## Fe-Ir-Rh-Pt compound Fe2Ir2Rh2Pt3 (Cm)
LDA results
remark: not the ground state; doubtful: it includes the strain energy of another functional's geometry
excess enthalpy over a mechanical mixture of C2/m Fe2Ir4Pt3 and C2/m Fe2Rh4Pt3: -5.255 meV atom⁻¹